DFT results

A (10-10) slab of AcTlSe2 in No. 166 (film 13.0 angstroms in thickness) was studied in r²SCAN, where its ionization energy equals 4.7 eV.
Within r²SCAN, a (110) slab of Rb3RhH6 in No. 225 (film 9.1 angstroms in thickness) is found to have an ionization energy of 3.8 eV.
Within HISS, a free-standing 2D crystal of ordered W0.6Mo0.4SSe in No. 8 (layer count 1) (remark: doubtful) is found to have an ionization energy of 5.9 eV.
Within HSE12+SOC, a (100) slab of niobium oxide arsenate (NbAsO5) in No. 85 (film 9.9 angstroms in thickness) is found to have an ionization energy of 9.1 eV.
A (11-20) slab of BeCdZnTe3 in No. 156 (film 8.5 angstroms in thickness) was studied in r²SCAN, where its ionization energy equals 5.6 eV.
A (010) slab of Na4TlI5 in No. 71 (film 6.6 angstroms in thickness) was studied in HSE06, where its ionization energy equals 6.3 eV.
Within PBEsol+SOC, a (10-10) slab of Rb2LiCrBr6 in No. 164 (film 6.3 angstroms in thickness) is found to have an ionization energy of 5.3 eV.
Within HISS, a (100) slab of B2NP in No. 31 (film 7.2 angstroms in thickness) is found to have an ionization energy of 6.5 eV.
Within HISS+SOC, the (100) surface of BaPdO3 in C2/m (9.7 Å film) is found to have an ionization energy of 5.7 eV.
A (100) slab of ordered Mg0.4Zn0.6S0.8Se0.2 in No. 119 (film 7.8 angstroms in thickness) was studied in PBEsol+D3(BJ), where its ionization energy equals 5.9 eV.
Within TASK, a (010) slab of BaGaSnSb3 in No. 11 (film 4.5 angstroms in thickness) is found to have an ionization energy of 3.7 eV.
A (11-20) slab of In5NP2Sb2 in No. 160 (film 4.2 angstroms in thickness) was studied in r2SCAN+SOC, where its ionization energy equals 5.4 eV.